Crystal, Space group, System, Theory, Remark, Result
amorphous In-Ga-Zn-O (In:Ga:Zn = 5:1:3), -, "O atom (of a hydroxyl; neighbours Zn at 2.10 Å (which has 5 O), In at 2.16 Å (6 O), In at 2.23 Å (5 O); H at 0.977 Å; 0.98 Å from the defect) at interstitial H (charge +1; as a hydroxyl; nearest metals Zn at 2.4 Å, Zn at 2.5 Å, Zn at 2.5 Å, In at 2.6 Å and In at 2.7 Å)", r²SCAN, "not checked against measurements; a learned potential made the glass; the structure isn't a minimum in HSE06; includes a lasting rearrangement of the glass; without the cell's charged background, about 0.2 eV higher per unit of positive charge; with the core hole its sign may differ", "O 1s binding energy shift without final-state effects, relative to the O average in the defect-free film 0.94 eV; initial-state O 1s core-level binding energy shift relative to the same atom in the defect-free structure 0.96 eV"
"indium gallium oxide (amorphous, 1 In per 1 Ga)", -, "O atom (bonded to 2 In and 1 Ga; 3.08 Å from the defect) at an O vacancy holding two H (charge 0; as two H on metals; the missing O was bonded to 2 In and 2 Ga; nearest metals Ga at 2.2 Å, Ga at 2.2 Å, In at 2.3 Å, In at 2.8 Å and In at 3.4 Å)", LAK on r²SCAN geometries, such values missed their lab check; a learned potential made the glass, ¹⁷O quadrupolar coupling constant C_Q 5.45 MHz
zinc-blende ZnS, F-43m, Ni on Zn's site, r²SCAN, -, Bader charge on Ni for defect charge state q = +1 0.89 e; Bader charge on Ni for defect charge state q = 0 0.86 e; Bader charge on Ni for defect charge state q = -1 0.56 e
wurtzite AlN, P63mc, "Mg on Al's site next to Y on Al's site, charge 0, spin 1/2, about Cs symmetry, nucleus: N with 3 Al at 1.85 to 1.88 Å and 1 Y at 2.14 Å, 3.7 Å from the atom with the most spin, mean of 2 alike", PBEsol on HSE06 geometries, -, a_iso(¹⁴N) 0.75 MHz; dipolar hyperfine coupling T of ¹⁴N (A∥ = A_iso + 2T) 2.16 MHz; ¹⁴N nuclear quadrupole coupling constant -0.88 MHz; Voronoi spin population of the atom 0.045 electrons
amorphous In-Ga-Zn oxide (In:Ga:Zn = 3:2:1), -, "Zn atom (neighbours O at 2.00, 2.05, 2.06 and 2.07 Å; H at 1.71 Å; nearest metal In at 3.08 Å; 1.71 Å from the defect) at an O vacancy with one H 2.9 Å away (charge -1; as H on metal; the missing O was bonded to 1 In, 1 Ga and 2 Zn; the metals nearest to the vacant site are Ga at 1.7 Å, In at 1.9 Å, Zn at 2.2 Å, Zn at 2.3 Å and In at 3.6 Å)", LAK on r²SCAN geometries, "such values missed their lab check; a learned potential made the glass; it may ionize in a larger cell; metals trap two of the electrons, and in HSE06 such forms are almost never as stable as charge +1", C_Q (e²qQ/h) of ⁶⁷Zn 18.0 MHz; asymmetry parameter η of the electric field gradient tensor 0.46
initially clean Ir(100) after adsorption of 0.9 I atoms per nm², -, 1.18 nm² supercell, r²SCAN+rVV10, from a provisional projection, "mean ICOHP per I–Ir bond, added I with 4 Ir neighbours -1.69 eV; ⟨ICOBI⟩(I–Ir), added I, CN_Ir = 4 0.28"
Cl diffusion along the coincidence interface of Cu(111) with two sheets of 2H-MoS2, -, "19:12 coincidence cell, rotation angle 6.6°, MoS2 strained by -0.2% and -0.2%", rev-vdW-DF2, the same calculation in r2SCAN missed its lab check; an idealized interface, E_seg relative to the most stable bulk Cu site (negative = bound) -1.32 eV
a Ga dangling bond (backed by three As) with added Cl near the interface of HfO2 on GaAs(110), -, "0.9 Å into the GaAs from interface 2, the lower (110) face of GaAs against HfO2", HSE, one site in one model; shallow levels aren't counted; a lower structure may be missing; the passivant also bonds to other atoms, stable charge state across the GaAs band gap 0.00 e
"one N atom on free-standing graphene with a six-carbon vacancy (one hexagon) functionalized with 6 H atoms, one per rim carbon", -, -, r²SCAN+rVV10, bonds of the sheet break open, ΔZPE (transition state minus adsorbed state) for passage through the sheet -0.01 eV
As2Se3, C2/m, interstitial Ag, r²SCAN+rVV10 with HSE06 band edges, a lower state may be missing; this method missed its lab check on levels, zero-phonon line (ZPL) for hole capture at q = -3 0.57 eV; reorganization energy for hole capture by the q = -3 defect 0.14 eV
paraguanajuatite (Bi2Se3), -, "substitutional P impurity at the Se site (P_Se), at the 6c position, 3 × Bi at ⟨d⟩ = 2.85 Å", HSE, -, dNN(P–Se) at q = +5 2.24 Å; P dopant offset from the lattice site at q = +5 2.27 Å
surface-hydroxylated m-ZrO2(-111) (4.5 OH_br/nm²), -, "Cl atom (bonded to Ta, and to Zr of the surface) of intact adsorbed TaCl5, adsorbed at an areal density of 0.75/nm²", HSE06 ΔSCF on r²SCAN+rVV10 geometries, "its lab check passed, but had no case like this; a bond of the surface opens", "Cl 2p3/2 binding energy (referenced to the vacuum level of the adsorbate-free surface, calibrated to one measured line) 203.45 eV"
Si-I, -, "S–B complex (S_Si–B_Si), net spin moment: 0 μB for charge +1, 1 μB for charge 0", r²SCAN, "from an extrapolated curve; such barriers missed their lab check, and real ones can be far lower", classical barrier for hole capture at charge state 0 (configuration-coordinate diagram) 1.43 eV
clean TiN(100) slab, -, "surface N atom (bonded to 5 Ti, and to Al of the adsorbate; level with the adsorbate-free surface's top heavy atom) beside the adsorbed product of the step AlMe3 → AlMe2* + Me*, adsorbed at an areal density of 0.86/nm²", r²SCAN ΔSCF on r²SCAN+rVV10 geometries, "its lab check passed, but had no case like this; the program warned about the relaxation's electronic state; the product may have lower forms", "binding energy of the N 1s photoemission line (zero at the Fermi level, calibrated using one measured line) 397.16 eV; N 1s core-level shift with respect to the substrate line -0.05 eV; initial-state part of BE(N 1s) − BE(substrate N 1s) -0.12 eV; final-state contribution to the N 1s core-level shift relative to the substrate peak 0.07 eV"
bare α-Al2O3(0001), -, "reaction WCl5 → WCl4* + Cl* (dissociative adsorption), cell area 1.37 nm²", r²SCAN+rVV10, charges from the smooth valence density, combined Bader charge of the gas-phase-derived atoms at the saddle point -0.55 e; combined Bader charge of the gas-phase-derived atoms in the adsorbed product state -0.60 e
6-atom rhenium cluster on the (100) surface of copper, -, "putative global minimum, unreacted with the surface", r²SCAN+rVV10, this method missed its lab check, "energy gain per atom on clustering of isolated adatoms (positive if clustering is favourable) 2.29 eV; energy to remove one atom from the cluster as an isolated adatom 2.80 eV; E_form per atom (vs. bulk metal) 2.11 eV; E_bind per atom, free-atom reference (positive = stable) 5.85 eV; splitting energy into 4-atom + 2-atom adsorbed clusters 2.43 eV; splitting energy into 3-atom + 3-atom adsorbed clusters 4.52 eV"
amorphous In-Ga-Zn oxide (In:Ga:Zn = 1:3:6), -, "O atom (neighbours Zn at 1.97 Å (which has 4 O), Ga at 2.02 Å (5 O), Zn at 2.10 Å (5 O), In at 2.16 Å (6 O)), defect-free, quenched sample 5, 1 eV broadening, energy scale calibrated to ZnO's measured peak", LAK with a full core hole on r²SCAN geometries, such values missed their lab check; a learned potential made the glass, "oxygen K-edge photoabsorption onset (defined by σ reaching 0.25 Mb) 531.64 eV; E_centroid (O K-edge XAS, 528–548 eV) 538.65 eV; energy position of peak 1 of 2 in the O K-edge X-ray absorption near-edge structure 534.3 eV; O K-edge absorption peak energy (2nd of 2 peaks) 538.9 eV"
"gallium zinc oxide (amorphous, 2 Ga per 1 Zn)", -, "Zn atom (bonded to 4 O at 1.88 to 2.09 Å), pristine structure from quench run 8", r²SCAN, such values missed their lab check; a learned potential made the glass, C_Q (e²qQ/h) of ⁶⁷Zn 22.6 MHz; asymmetry parameter η of the electric field gradient tensor 0.79
α-cristobalite SiO2(101) with 4.9 single silanols per nm², -, "band of the antisymmetric Ti-Cl stretch of Cl bonded to Ti (mixed with the bend of OH bonded to Hf and Ti; skeletal bend at Ti bonded to three Cl and two O; the lower in wavenumber of 2 such; one mode per cell) at the reacting site after the step Hf-O-H* + TiCl4 → Hf-O-TiCl3* + HCl (earlier: HfCl4 binds at O-H and loses Cl as HCl, then H2O replaces the grafted group's Cl with OH, releasing HCl (three times)), 1.6 nm² cell", r²SCAN+rVV10, the product may have lower forms, mean length of the bonds involved in the stretch 2.202 Å; bond-parallel Cartesian force constant k∥ between the two bonded atoms 14.0 eV/Å²; contrib. of named motion to band 46 %
an O vacancy near the interface of amorphous SiO2 on β-Ga2O3(-201), -, "3.0 Å into the amorphous SiO2 from interface 1, at a site bonded to 2 Si", HISS, one site in one model; a metastable level in HSE06; not converged with the cell's size; the same calculation in HSE06 missed its lab check, (+2/+1) defect level above EV of β-Ga2O3 4.94 eV
"indium zinc oxide (amorphous, 1 In per 3 Zn)", -, "O atom (neighbours Zn at 1.91 Å (which has 3 O), Zn at 1.98 Å (4 O), Zn at 2.10 Å (4 O), In at 2.36 Å (5 O); 2.61 Å from the defect) at an O vacancy (charge 0; the missing O was bonded to 2 In and 2 Zn; nearest metals Zn at 1.8 Å, In at 2.2 Å, In at 2.2 Å, Zn at 2.4 Å and Zn at 3.1 Å)", r²SCAN with half a core hole, such values missed their lab check; a learned potential made the glass; it may ionize in a larger cell, E_onset(with defect) − E_onset(without defect) for the same atom's O K-edge absorption -0.44 eV; shift in the center of gravity of the O K-edge absorption relative to the same atom without the defect -0.19 eV
orthorhombic YF3, Pnma, substitutional C impurity at the Y site (C_Y), G₀W₀@r²SCAN + r²SCAN relaxation energies, the host's gap may be too narrow; not converged with the cell's size; not checked against measurements, (+1/-1) charge transition level above the VBM 5.80 eV; (-1/-2) charge transition level above the VBM 7.21 eV
gas-phase reaction MoOCl3 + HN(CH3)2 → MoO(N(CH3)2)Cl2 + HCl, -, -, ωB97X-D3(BJ), -, length of the reacting Mo–Cl bond in the first reactant 2.24 Å; Mo–Cl Mayer bond order in the first reactant (reacting bond) 1.09; Hirshfeld charge q_Mo in reactant 1 0.76 e; length of the reacting H–N bond in the second reactant 1.01 Å; MBO of the reacting H–N bond in reactant 2 0.98
"Tl-substituted Si3Ge (P-4m2, 4.17% of the Si sublattice, dopant concentration 1.5×10²¹ cm⁻³)", -, "ordered alloy, neutral dopant supercell, mm2 site bonded to 2 Si and 2 Ge, cell not relaxed after doping (undoped r2SCAN lattice), no spin-orbit", LAK on r²SCAN geometries, "not checked against measurements; another form is close in energy, and other methods may prefer it", hole–dopant scattering potential (rms matrix element × cell volume) for states 0.81 Å⁻¹ apart and 0.34 eV from the band edge 200 eV Å³
second intermediate formed when the Si–N bond of the silicon nitride cluster model Si(OH)3–NHSiH3 is cleaved by acid hydrolysis with H3O⁺ in water, -, "4 further explicit waters, etchant at 1 mol/L, associative path; at this point: adduct", ωB97M-V/SMD//B3LYP-D4, -, Wiberg bond order (WBO) of the silicon–nitrogen bond to the leaving group 0.39; IAO atomic charge at the Si centre 1.86 e; IAO charge on the leaving N -0.94 e
solid C10H14GeN2 (SMILES CC(C)(C)[N]1[Ge][NH]c2ccccc21), -, "molecular crystal, space group P-1, Z = 16 in the primitive cell", PBE0-D4//rev-vdW-DF2, the same calculation in rev-vdW-DF2 missed its lab check on differences between like compounds, "electronic energy change on sublimation (no vibrational terms) 100.0 kJ mol⁻¹; molar enthalpy of sublimation at T = 298 K, taken as the electronic sublimation energy minus 2RT 95.1 kJ mol⁻¹; static sublimation energy (D4 dispersion term only) 99.5 kJ mol⁻¹"
rhombohedral TiBaO3, -, "substitutional K impurity at the Ba site (K_Ba), atoms exchanged with reservoirs of the pure elements", r²SCAN with HSE06 band edges, not checked against measurements, midgap formation energy 3.49 eV; most stable charge state with the Fermi level at midgap -1 e
wurtzite-phase AlN(0001) layer between two platinum (111) contacts held at the same potential, -, "8 cation planes thick, fcc Pt strained to fit the film, single domain, with 1/3 F added for each outermost cation at its top interface, polarized toward the top interface, planes counted from the interface that the polarization points away from", r²SCAN+rVV10, not checked against measurements; an electrode reconstructed, out-of-plane polar off-centering of cations relative to anions in cation plane 7 0.56 Å; out-of-plane polar off-centering of cations relative to anions in cation plane 8 0.39 Å
unsupported 6-cation-layer HfO2 (001) slab cleaved from the monoclinic P21/c phase, -, "2×1 in-plane supercell, bare slab, 2 Gd replacing Hf plus 1 O vacancy in a 53 Å² cell, dopants in the topmost cation layer", r²SCAN+rVV10, not checked against measurements; includes a lasting rearrangement of the host, mean bond-vector displacement upon doping in cation plane 1 from the face nearest the dopants 0.83 Å; mean bond-vector displacement upon doping in cation plane 2 from the face nearest the dopants 0.22 Å; mean bond-vector displacement upon doping in cation plane 3 from the face nearest the dopants 0.09 Å; mean bond-vector displacement upon doping in cation plane 4 from the face nearest the dopants 0.05 Å; mean bond-vector displacement upon doping in cation plane 5 from the face nearest the dopants 0.03 Å; mean bond-vector displacement upon doping in cation plane 6 from the face nearest the dopants 0.02 Å
Zn at the Σ11 (113)[1-10] symmetric tilt grain boundary in fcc Al, -, one solute atom per 0.93 nm², RPBE, only its sign in r2SCAN was checked against measurements, "free-surface minus interface segregation energy per solute atom (Rice-Wang, negative = embrittling), with the most stable site on either fracture surface -0.16 eV"
"shorted PbZr0.5Ti0.5O3-based FeCAP (P4mm phase, (001) orientation) with Ag(001) electrodes", -, "16 cation planes thick, ending in (Zr,Ti)O2 below and PbO above, ordered alloy, fcc Ag strained to fit the film, single domain, polarized toward the top interface", LDA on r²SCAN+rVV10 geometries, the same calculation in HSE06 missed its lab check; sensitive to the k-mesh, n-type Schottky barrier with polarisation pointing away from the interface 1.70 eV; n-type Schottky barrier with polarisation pointing towards the interface 1.02 eV; EF − EV at the interface that the polarisation points away from 0.65 eV; hole barrier Φh at the interface with positive bound polarization charge 1.33 eV
interstitial O near the interface of amorphous Al2O3 on amorphous InGaZn4O7, -, "4.3 Å into the amorphous InGaZn4O7 from interface 1, bonded to 1 Ga + 1 In + 2 Zn at charge 0, bonded to 2 Al + 1 In + 1 Zn at charge -2", TASK, one site in one model; shallow levels aren't counted; includes a wider rearrangement of the stack; the defect moves or rebonds away from this site; its depth differs with its charge, stable charge state at the VBM of amorphous InGaZn4O7 0.00 e; defect charge state with the Fermi level at the conduction band edge of amorphous InGaZn4O7 -2 e